Calculated properties

## BaMgCuAs2 in I-4m2, neutral Ba vacancy, 25-atom cell, from the pure elements
DFT (r2SCAN) results
energy of formation: 4.44 eV

## Ni3Cu2Ga in Cmmm, (010) surface, 10.9 Å film
BEEF-vdW results
calculated bandgap: 0.00 eV

## Al5 As4 Sb1 in C2/m
hybrid DFT (HSE06) results
DOS near EF (about ±0.4 eV): 0.246 states/eV per atom

## CrNi5 in P4/mmm, (110) surface, 6.9 Å film
TM results
remark: doubtful
magnetic moment: 0.46 μB/atom

## Ge1 In1 S3, 2D form
hybrid DFT (HSE06) results
ionisation energy: 6.15 eV

## KHO in P21/c, Rb substituting for K, 1 in 24
DFT-PBEsol results
calculated largest spacing between adjacent energy levels near the Fermi level: 3.872 eV
calculated energy gap between occupied and unoccupied states: 3.872 eV

## BaSr3S4 in P4/mmm, (110) surface, 15.2 Å film
DFT (r2SCAN) results
calculated bandgap: 2.71 eV

## Mg1 Pt2 Ta1 in P4/mmm, (110) slab, 10.1-Å-thick slab
hybrid DFT (HSE06) results
remark: doubtful: it includes the strain energy of another functional's geometry
specific surface energy: 2.07 J/m²